Computed values

With r2SCAN meta-GGA, we obtain for V4Si2C (Pbam, No. 55) a ρ_calc of 5.28 g/cm³, a signed distance to the hull of all other phases (positive above) of 97 meV per atom, an E_coh per atom of 5.67 eV per atom and a density of states at the Fermi level of 0.57 per eV per atom.
Calculations on B1 CdO with derived from the RPA on a second structure type (on r²SCAN's orbitals) yield an unsigned energy difference vs. the zinc blende polymorph (RPA) of 93 meV per atom.
With r²SCAN+U, we obtain for Bi4V2O11 (P21/c, No. 14) (remark: not an altermagnet) a spin polarisation of the current along its most favourable direction of 0.00 %, a maximum altermagnetic spin splitting of 0.00 eV and a mean altermagnetic band splitting of 0.000 eV.
Calculations on NaBaBS3 (P21/c, No. 14) with r²SCAN+rVV10 yield an enthalpy of formation of -1.50 eV per atom.